DFT results

Crystal, Space group, Case, Theory, Volume per atom [Å³ per atom]
Sn2HgSeTe2, Imm2, -, PBEsol, 28
CoNiSi4, Pmmn, -3% biaxial strain in the (100) plane, WC, 12
Zr2NbReS8, Imm2, -1.5% axial strain in the [001] direction, rVV10, 21
Mg2CdCl6, C2/m, -, r²SCAN+D3(BJ), 23
Y5N, R-3m, -0.75% uniaxial strain along [1-100], r2SCAN, 27
monoclinic Pt3Si, -, under biaxial strain of -2% in the (100) plane, PET-OMat-S (machine-learned potential), 15
Li2AgAsI6, R-3, -, PBE0, 32
Cd3Sn2Se2Te3, C2/m, -, PET-OMat-S (machine-learned potential), 29
Hf2N2Se, P63/mmc, -, PET-OMat-S (machine-learned potential), 15
AuCuFe2O4, P-6m2, +1.2% biaxial strain in the (0001) plane, SCAN+rVV10, 12
La12Pb3Al, P4/mmm, -, PET-MAD-S 1.6 (machine-learned potential), 33
W4AuGeC2, P-6m2, -, HSE06, 14
TiMnCo4, F-43m, -, MACE-MPA-0 (machine-learned potential), 12
Rh3NiGa2, P-3m1, -2% axial strain in the [1-100] direction, MACE-MPA-0 (machine-learned potential), 13
TaCo4Al5, P4/mmm, under biaxial strain of +1% in the (001) plane, HSE06, 12
RbPbBi, P63mc, -, PET-OMAD-S (machine-learned potential), 41